Within r2SCAN+rVV10, the reaction MoF6 → MoF4* + F* + F* at a full inhibitor layer of butanal (bound by butanal → C4H7O* + ½ H2; 5.9 per nm²), less one molecule per cell, on bare Mo(110) (1.54 nm² cell) (remark: not checked against measurements; the inhibitors move aside, over an unknown barrier) is found to have a reaction energy (from the separated reactants to the adsorbed products) of -3.16 eV.
Within transition-state theory on r2SCAN+rVV10, HfCl4 adsorbed on a full inhibitor layer of aniline (bound by aniline → C6H6N* + ½ H2; 3.7 per nm²) on clean Cu(110) surface (1.08 nm² supercell, gas pressure 10 Pa) (remark: not checked against measurements; with estimated vibrations) is found to have a log10 of the equilibrium fractional coverage by the intact molecule, ignoring reactions (250 °C) of -7.1.
Within transition-state theory on HSE06-D3(BJ)//r2SCAN+rVV10, the reaction O-[C4H12NSi]* + Hf(NMe2)4 → O-Hf(NMe2)3* + [C4H12NSi]NMe2 (Hf(NMe2)4 = tetrakis(dimethylamido)hafnium) at a full inhibitor layer of bis(dimethylamino)dimethylsilane (bound by SiMe2(NMe2)2 + H* → SiC4H12N* + C2H7N; 2.0 per nm²), less one molecule per cell, on amorphous MoO3 with an OH density of 4.1 nm⁻², as a model of native Mo oxide (1.46 nm² supercell, gas pressure 10 Pa) (remark: not checked against measurements; a structure isn't fully relaxed; from a constrained structure, not a true saddle; its electronic state is in doubt; may be too low, as electrons probably enter the slab's coarsely sampled conduction band; one patch of a glass that a learned potential made; other bonds change too; the separated products may be too high; with estimated vibrations) is found to have a log10 of the net rate per site in s⁻¹, ignoring competing reactions (150 °C) of -13.9, a log10 of the net rate per site in s⁻¹, ignoring competing reactions (250 °C) of -8.7 and a log10 of the net rate per site in s⁻¹, ignoring competing reactions (350 °C) of -6.6.
Within transition-state theory on optB88-vdW//r2SCAN+rVV10, bis(ethylcyclopentadienyl)ruthenium adsorbed on a full inhibitor layer of (dimethylamino)trimethylsilane (bound by SiMe3(NMe2) → SiC5H14N* + ½ H2; 2.2 per nm²) on clean Ru(10-10) surface (0.92 nm² supercell, gas pressure 10 Pa) (remark: not checked against measurements; its electronic state is in doubt; r2SCAN+rVV10's magnetism here may be an artefact; with estimated vibrations) is found to have a log10 of the equilibrium fractional coverage by the intact molecule, ignoring reactions (250 °C) of -2.3.